DFT results

At the r²SCAN level, NbVB4 (Pmmm) (1 + 1 superlattice) shows a mean atomic volume of 9 A^3/atom. At the TM level, Zr2NbSb (Ama2) shows a density of states N(E) averaged over approximately EF ± 0.2 eV of 1.311 states/eV per atom. According to PBEsol+SOC, Pt2B (P4/mmm) has a density of states N(E) averaged over approximately EF ± 0.4 eV of 0.312 states/eV per atom. According to PBEsol, Sb2Te5 (Fdd2) (remark: doubtful) has a unit-cell parameter c of 6.952 Å.